## C26H16N8O4 (space group P-1)
r2SCAN+rVV10 results
density of states effective mass for electrons: 4.3 m0
electron effective density of states (Nc) at 300 K: 2.2e+20 cm⁻³
energy difference between the first and second conduction bands: 0.28 eV
m_h*: 4.0 m0
m*_DOS,h: 5.7 m0
effective density of states for holes at T = 300 K: 3.4e+20 cm⁻³